DFT results

According to r2SCAN, a Ga atom (bonded to 4 O at 1.80 to 1.95 Å) in amorphous InGaZnO4 of low density (5.53 g/cm³) (defect-free, quenched sample 1) (remark: such values missed their lab check; a learned potential made the glass) has a C_Q(⁷¹Ga) of 25.3 MHz and a quadrupolar asymmetry parameter η$_Q$ of 0.62.